Simulation summary

Task: estimate the r2SCAN+U result for Zn2VO(PO4)2 (I4cm, no. 108).
Answer: axial strain ε_a (%) at a volume strain of 1% 0.26 and linear strain along c (%) per 1% increase in volume 0.48

Task: estimate the DFT (r2SCAN) result for PdSn4 (Ccce, no. 68).
Answer: axial strain ε_a (%) at a volume strain of 1% 0.28, percent change in lattice parameter b per 1% change in volume 0.40 and linear strain along c (%) per 1% increase in volume 0.32

Q: What does DFT (r2SCAN) give for Lu6IrO12 (R-3, no. 148)?
A: The axial strain ε_a (%) at a volume strain of 1% is 0.33 and the linear strain along c (%) per 1% increase in volume is 0.35.

Q: What does r2SCAN+rVV10 give for CaSn2F6 (P-1, no. 2)?
A: The axial strain ε_a (%) at a volume strain of 1% is 0.25, the percent change in lattice parameter b per 1% change in volume is 0.26 and the linear strain along c (%) per 1% increase in volume is 0.46.

Q: What does r2SCAN+rVV10 give for CuAu-I-type GaSb0.5As0.5?
A: The axial strain ε_a (%) at a volume strain of 1% is 0.34 and the linear strain along c (%) per 1% increase in volume is 0.32.

Q: What does r2SCAN+U give for YWO4 (Cmmm, no. 65)?
A: The axial strain ε_a (%) at a volume strain of 1% is 0.32, the percent change in lattice parameter b per 1% change in volume is 0.48 and the linear strain along c (%) per 1% increase in volume is 0.20.

Q: What does DFT (r2SCAN) give for ZrCoP (Pnma, no. 62)?
A: The axial strain ε_a (%) at a volume strain of 1% is 0.33, the percent change in lattice parameter b per 1% change in volume is 0.29 and the linear strain along c (%) per 1% increase in volume is 0.37.

Task: estimate the r2SCAN+rVV10 result for CsSn2Cl5 (I4/mcm).
Answer: axial strain ε_a (%) at a volume strain of 1% 0.23 and linear strain along c (%) per 1% increase in volume 0.53

Q: What does DFT (r2SCAN) give for La2Ag2Ti3O10 (I4/mmm, no. 139)?
A: The axial strain ε_a (%) at a volume strain of 1% is 0.19 and the linear strain along c (%) per 1% increase in volume is 0.62.

Q: What does DFT (r2SCAN) give for Mg3WN4 (Pmn2_1, no. 31)?
A: The axial strain ε_a (%) at a volume strain of 1% is 0.24, the percent change in lattice parameter b per 1% change in volume is 0.25 and the linear strain along c (%) per 1% increase in volume is 0.51.

Task: estimate the DFT (r2SCAN) result for calcium ferrite-type strontium indate.
Answer: axial strain ε_a (%) at a volume strain of 1% 0.41, percent change in lattice parameter b per 1% change in volume 0.28 and linear strain along c (%) per 1% increase in volume 0.31

Q: What does DFT (r2SCAN) give for Fe2AlB2 MAB phase?
A: The axial strain ε_a (%) at a volume strain of 1% is 0.30, the percent change in lattice parameter b per 1% change in volume is 0.35 and the linear strain along c (%) per 1% increase in volume is 0.35.

Task: estimate the DFT (r2SCAN) result for β′-TaRu.
Answer: axial strain ε_a (%) at a volume strain of 1% 0.31 and linear strain along c (%) per 1% increase in volume 0.37

Task: estimate the r2SCAN+rVV10 result for Hg3Se2S (Cmc2_1, no. 36).
Answer: axial strain ε_a (%) at a volume strain of 1% 0.33, percent change in lattice parameter b per 1% change in volume 0.36 and linear strain along c (%) per 1% increase in volume 0.30

Task: estimate the DFT (r2SCAN) result for KZnB3O6 (P-1, no. 2).
Answer: axial strain ε_a (%) at a volume strain of 1% 0.70, percent change in lattice parameter b per 1% change in volume -0.08 and linear strain along c (%) per 1% increase in volume 0.04

Task: estimate the DFT (r2SCAN) result for Pd3S2 (R32).
Answer: axial strain ε_a (%) at a volume strain of 1% 0.32 and linear strain along c (%) per 1% increase in volume 0.37